We ran RPBE on Sc at the Σ5 (310)[001] symmetric tilt grain boundary in bcc Mo (one solute atom per 0.78 nm²) (remark: the same calculation in r2SCAN missed its lab check) and found that its segregation energy at the preferred site with respect to the substitutional position in bulk Mo (negative = exothermic) is -0.31 eV.